GGA-PBEsol gives a (10-10) slab of trigonal Fe3Co3NiPd2 (space group P31m) (film 3.8 angstroms in thickness) an electron spin polarization in an energy window around E_F of -72.53 %. rev-vdW-DF2 gives an atomically thin sheet of hexagonal MoSeTe (space group P63mc) (thickness 1 layer) (remark: doubtful) an ionisation energy of 5.72 eV. GGA-PBEsol predicts that the neutral point defect V_Hf (next to 3 C and 3 N) in monoclinic Hf3Ti3C2N4 (space group Cm) (36-atom supercell) has a DOS within ~0.4 eV of E_F of 0.242 states/eV per atom. DFT-LDA predicts that the point defect I_S (site 3 of 3) in trigonal Sn2S3Se (space group P3m1) (substitution level 1/12) has a calculated maximum gap around the Fermi energy of 0.507 eV and a calculated energy separation between the highest filled and lowest empty states of 0.000 eV.